Calculated properties

Formula & Case & Method & Remark & Result \\
\hline
β-Ga2O3 (C2/m) with Ti on 1.67% of the Ga sites (6.3×10²⁰ cm⁻³) & periodic array of neutral dopants, site beside 6 O, at the undoped r2SCAN lattice, no spin-orbit coupling & r²SCAN & not checked against measurements; dopant states pin the Fermi level, so the carrier count is an estimate & total spin moment per impurity 0.89 μ_B; on-site magnetic moment of titanium 0.78 μ_B; moment carried by the atoms neighbouring titanium -0.03 μ_B \\
rutile-phase GeO2 (space group P42/mnm) with 4.17% of the Ge atoms replaced by Nb (1.5×10²¹ cm⁻³) & periodic array of neutral dopants, at the undoped r2SCAN lattice, no spin-orbit coupling & r²SCAN & not checked against measurements & total spin moment per impurity 1 μ_B; on-site magnetic moment of niobium 0.76 μ_B; moment carried by the atoms neighbouring niobium -0.05 μ_B \\
Ge:V (Fd-3m, [V] = 3.4×10²⁰ cm⁻³, 0.781% of Ge sites) & periodic array of neutral dopants, at the undoped r2SCAN lattice, no spin-orbit coupling, conduction band edge taken at L & TASK on r2SCAN geometries & not checked against measurements & total spin moment per impurity 2.35 μ_B; on-site magnetic moment of vanadium 2.35 μ_B; moment carried by the atoms neighbouring vanadium -0.26 μ_B \\
MoSe2 (2H polytype, P63/mmc) containing 3.2×10²⁰ F atoms per cm³ on 1% of its Se lattice sites & bulk layered crystal, periodic array of neutral dopants, at the undoped r2SCAN+rVV10 lattice, site symmetry m, no spin-orbit coupling & TASK on r2SCAN+rVV10 geometries & not checked against measurements; another form is close in energy, and other methods may prefer it & total spin moment per impurity 1 μ_B; on-site magnetic moment of fluorine 0.04 μ_B; moment carried by the atoms neighbouring fluorine 1.07 μ_B \\
β-phase Ga2O3 (C2/m) at a doping level of 3.2×10²¹ cm⁻³ (Pb substituting for 8.33% of the Ga atoms) & periodic array of neutral dopants, site beside 6 O, at the undoped r2SCAN lattice, site symmetry m, no spin-orbit coupling & LAK on r2SCAN geometries & not checked against measurements; its carriers are neither clearly free nor bound & total spin moment per impurity 0.97 μ_B; on-site magnetic moment of lead 0.36 μ_B; moment carried by the atoms neighbouring lead 0.59 μ_B \\
ZnTe (F-43m) with a substitutional gallium concentration of 1.1×10²¹ cm⁻³ (6.25% of the zinc sublattice) & periodic array of neutral dopants, at the undoped r2SCAN+rVV10 lattice, no spin-orbit coupling & TASK on r2SCAN geometries & not checked against measurements & total spin moment per impurity 1 μ_B; on-site magnetic moment of gallium 0.32 μ_B; moment carried by the atoms neighbouring gallium 0.38 μ_B \\
β-Ga2O3 (C2/m) with Te on 4.17% of the Ga sites (1.6×10²¹ cm⁻³) & periodic array of neutral dopants, site beside 6 O, at the undoped r2SCAN lattice, site symmetry m, no spin-orbit coupling & HSE06 on r2SCAN geometries & not checked against measurements; another form is close in energy, and other methods may prefer it & total spin moment per impurity 1 μ_B; on-site magnetic moment of tellurium 0.52 μ_B; moment carried by the atoms neighbouring tellurium 0.26 μ_B \\
InGaZnO4 (R3m) containing 1.4×10²¹ cm⁻³ of Re_Zn defects (11.1% of Zn sites) & crystal with Ga and Zn in separate layers, periodic array of neutral dopants, at the undoped r2SCAN lattice, site symmetry 1, no spin-orbit coupling & HSE06 on r2SCAN geometries & not checked against measurements; another form is close in energy, and other methods may prefer it; unreliable, as the coarse k-mesh may polarize the carriers falsely & total spin moment per impurity 3.99 μ_B; on-site magnetic moment of rhenium 2.95 μ_B; moment carried by the atoms neighbouring rhenium 0.36 μ_B \\
Ge (Fd-3m) with V on 1.56% of the Ge sites (6.8×10²⁰ cm⁻³) & periodic array of neutral dopants, at the undoped r2SCAN lattice, no spin-orbit coupling, conduction band edge taken at L & r²SCAN & not checked against measurements & total spin moment per impurity 2.35 μ_B; on-site magnetic moment of vanadium 2.06 μ_B; moment carried by the atoms neighbouring vanadium -0.14 μ_B \\
AlN (P63mc) with Pb on 2.78% of the Al sites (1.3×10²¹ cm⁻³) & periodic array of neutral dopants, at the undoped r2SCAN lattice, no spin-orbit coupling & r²SCAN & not checked against measurements & total spin moment per impurity 1 μ_B; on-site magnetic moment of lead 0.23 μ_B; moment carried by the atoms neighbouring lead 0.58 μ_B \\
O-doped AlAs (F-43m, 3.4×10²⁰ cm⁻³, 1.56% of As sites substituted) & periodic array of neutral dopants, at the undoped r2SCAN lattice, site symmetry 3m, no spin-orbit coupling & LAK on r2SCAN geometries & not checked against measurements & total spin moment per impurity 1 μ_B; on-site magnetic moment of oxygen 0.06 μ_B; moment carried by the atoms neighbouring oxygen 0.18 μ_B \\
Si3Ge in the P-4m2 structure with 2.08% substitution of Si by Mg (7.5×10²⁰ cm⁻³) & ordered alloy, periodic array of neutral dopants, site beside 2 Si and 2 Ge, at the undoped r2SCAN lattice, site symmetry mm2 & r²SCAN & not checked against measurements; the moment in the relaxation may come from a coarse k-mesh & total spin moment per impurity 0.77 μ_B \\
3C-SiC (F-43m) with Mg on 3.12% of the Si sites (1.5×10²¹ cm⁻³) & periodic array of neutral dopants, at the undoped r2SCAN lattice, no spin-orbit coupling & TASK on r2SCAN geometries & not checked against measurements; its carriers are neither clearly free nor bound & total spin moment per impurity 2 μ_B; on-site magnetic moment of magnesium 0.05 μ_B; moment carried by the atoms neighbouring magnesium 0.72 μ_B \\
Zn2SnO4 (P4122) with W at 3.1×10²¹ cm⁻³ on 25% of Sn sites & periodic array of neutral dopants, at the undoped r2SCAN lattice, no spin-orbit coupling & TASK on r2SCAN geometries & not checked against measurements & total spin moment per impurity 2 μ_B; on-site magnetic moment of tungsten 1.68 μ_B; moment carried by the atoms neighbouring tungsten -0.06 μ_B \\
γ-polytype InSe (R3m) where Ge occupies 3.12% of the In sites, dopant density 5.3 × 10²⁰ cm⁻³ & bulk layered crystal, periodic array of neutral dopants, site beside 3 Se and 1 In (in its layer's upper half, along z), at the undoped r2SCAN+rVV10 lattice, site symmetry 3m, no spin-orbit coupling & TASK on r2SCAN+rVV10 geometries & not checked against measurements; another form is close in energy, and other methods may prefer it & total spin moment per impurity 1 μ_B; on-site magnetic moment of germanium 0.17 μ_B; moment carried by the atoms neighbouring germanium 0.32 μ_B \\
Zn-doped 4H-SiC (P6₃mc, 3.0×10²¹ cm⁻³, 6.25% of Si sites substituted) & periodic array of neutral dopants, site beside 4 C (hexagonal), at the undoped r2SCAN lattice, site symmetry 3m, no spin-orbit coupling & HSE06 on r2SCAN geometries & not checked against measurements; another form is close in energy, and other methods may prefer it; unreliable, as the coarse k-mesh may polarize the carriers falsely; its carriers are neither clearly free nor bound & total spin moment per impurity 0.15 μ_B; on-site magnetic moment of zinc 0.02 μ_B; moment carried by the atoms neighbouring zinc 0.06 μ_B \\